Calculated properties

[DFT (PBEsol)] Ga2Rh5As (Pbam), neutral V_Rh center (next to 2 As, 4 Ga and 8 Rh), 32-atom cell, from the pure elements: E_form = 1.26 eV
[r2SCAN meta-GGA] TiMoC2 (P-6m2): volume per atom = 11.9 Å^3/atom
[r2SCAN meta-GGA] LaRbS2 (R-3m), P_S center, 1 in 14 (remark: doubtful): largest single-site spin moment (m_max) = 0.547 μ_B
[r2SCAN+D4] CuAu-ordered Ga2AsSb (P-4m2), neutral Li_i center, under +2.4% of biaxial strain in the (001) plane, 32-atom cell, from the pure elements (remark: doubtful: it includes the strain energy of another functional's geometry): E_form = -0.24 eV
[DFT-LDA] WSSe (R3m), two-dimensional structure, 3 layers (remark: doubtful): ionization potential (IP) = 5.84 eV
[PET-OMat-S (machine-learned potential)] Nb4CN2 (I-4m2): E_f = -0.82 eV/atom
[DFT-LDA] CoAs (Pnma), (001) surface, 11.7 Å film (remark: doubtful: it includes the strain energy of another functional's geometry): surface formation energy = 1.60 J m-2
[PBE+D3(BJ)] Mo2S3Te (P3m1), neutral Cu_i center, 24-atom cell (remark: doubtful): net magnetic moment of the simulation cell (spin only) = 0.123 μ_B, largest single-site spin moment (m_max) = 0.034 μ_B
[DFT (PBE)] SnS2 (I4_1/amd), Sb_Sn center, 1 in 8: substitution energy = 0.92 eV
[DFT-LDA] TiP-type ZrAs (11-20) surface, 3.8 Å film: DOS within ~0.2 eV of EF = 0.552 states/eV per atom
[HSE06@PBE] chalcopyrite GaAgSe2 (110) surface (I-42d), 4.2 Å film: calculated minimum direct band gap = 3.474 eV [measured: bulk GaAgSe2 (chalcopyrite, I-42d): band gap = 1.8 eV (298 K, direct)]
[DFT-LDA] Ge5C3 (P-43m): G_VRH = 114.2 GPa, aggregate Young's modulus Y (VRH) = 271.9 GPa, Γ-point frequency of the computational cell's topmost phonon branch = 624.9 cm^-1, mixing energy relative to C and Ge in the Fd-3m structure = 607.5 meV atom⁻¹, ν_VRH = 0.191, theoretical Vickers hardness (Hv, empirical model) = 17.24 GPa
[DFT (PBEsol)] Ag3LiH4F8 (R-3m) (remark: doubtful): hole conductivity effective mass (directional harmonic mean) = 7.369 m_0
[DFT (PBEsol)] anatase HfO2 (I41/amd), (001) surface, 5.2 Å film: ionization potential (IP) = 5.90 eV
[PET-OMat-S (machine-learned potential)] Cr4S3Se3 (R3), neutral Cr vacancy (site 3 of 4), 30-atom cell, from the pure elements: E_form = 2.34 eV
[DFT (PBEsol)] GeSi2 (P-3m1), Co_Si center (next to 1 Ge and 3 Si), under -1.2% of biaxial strain in the (0001) plane ({111} on the underlying cubic axes), 1 in 36: a-axis lattice constant = 3.854 Å, cell length c = 9.572 Å, avg. dopant–NN distance (4 neighbors) = 2.202 Å, relative variation of the volume per atom = -0.133 %
[DFT (PBEsol)] ZnMg2O3 (001) surface (Immm), 9.1 Å film: electron affinity (EA) = 3.12 eV
[PET-OMat-S (machine-learned potential)] HgCd3Se4 (R3m), neutral Se_Hg center, 32-atom cell, from the pure elements: E_form = 1.53 eV
[DFT (PBEsol)] Ge3C, (11-20)-oriented film, about 7 Å thick, with Sn for the outermost Ge: electron affinity (EA) = 4.20 eV
[rev-vdW-DF2] TiZr2Se6 (C2/m), Ta_Zr center, 1 in 6: DOS within ~0.4 eV of EF = 0.336 states/eV per atom
[MACE-MPA-0 (machine-learned potential)] TiTaAl6 (C2/m), (010) surface, 3.8 Å film: surface formation energy = 1.83 J m-2
[SevenNet-0+D3(BJ) (machine-learned potential)] SnHfS2Se2 (P2/m), two-dimensional structure, 3 layers: cleavage energy Ecl = 0.35 J m-2
[DFT (PBE)] Cu5Pt3Co4 (Pmm2): density ρ = 12.29 g/cc, mean nearest-neighbour distance = 2.539 Å, a-axis lattice constant = 2.646 Å, lattice parameter b = 4.298 Å, cell length c = 13.53 Å, mean Pt–neighbor distance (12 nearest neighbors) = 2.674 Å
[r2SCAN meta-GGA] IrPd2NiGe2 (P4/nmm), (100) surface, 3.7 Å film (remark: doubtful: it includes the strain energy of another functional's geometry): surface formation energy = 1.52 J m-2
[DFT-LDA] zinc-blende InAs (F-43m), Ge_As center, 1 in 16 (remark: doubtful): net magnetic moment of the simulation cell (spin only) = 0.000 μ_B, largest single-site spin moment (m_max) = 0.000 μ_B
[mBJ] Al2HfO5 (Cmcm): hole conductivity effective mass (directional harmonic mean) = 1.329 m_0
[HSE06@PBE] AlInN2 (I-42d): calculated max. energy gap near EF = 2.509 eV, calculated gap between the highest occupied and lowest unoccupied levels = 2.509 eV [measured: Al0.5In0.5N (alloy, wurtzite, P63mc): optical gap = 2.56 eV (film, sputtered on sapphire, degenerate n-type 10^20-10^21 cm-3, Burstein-Moss shifted)]
[DFT (PBE)] AuCuGe2 (P-3m1), (10-10) surface, 6.9 Å film: mean nearest-neighbour distance = 2.496 Å, height difference between the highest and lowest nuclei in the film = 5.007 Å, minimum interatomic distance = 2.420 Å
[DFT (PBEsol)] alpha-CaF2 (110) surface, 9.4 Å film: ionization potential (IP) = 6.63 eV [measured: CaF2 (Fm-3m): ionisation energy = 11.96 eV (printed as work function, counted from valence band top)]
[DFT (PBE)] Al3GaPAs3 (11-20) surface (R3m), 4.0 Å film: mean nearest-neighbour distance = 2.380 Å, height difference between the highest and lowest nuclei in the film = 2.566 Å, minimum interatomic distance = 2.303 Å
[r2SCAN meta-GGA] 2H-AlN (10-10) surface, 16.3 Å film: surface formation energy = 2.42 J m-2
[DFT-LDA] 2H-WTe2 (P63/mmc), sheet, 1 layer: electron affinity (EA) = 3.94 eV